CsKMoOF5 (Imm2)
functional: PET-OMat-S (machine-learned potential)
remark: doubtful: the cell and its end members may not have kept one structure
ΔH_mix relative to Cs2MoOF5 (I4mm) and K2MoOF5 (I4mm): 8.030 meV per atom